First-principles data

compound & system & method & shortest bond from adsorbate O to surface Ir [Å] \\
\hline
acetone adsorbed on bare Ir(111) & coverage 0.98 per nm², intact & rev-vdW-DF2 & 2.14 \\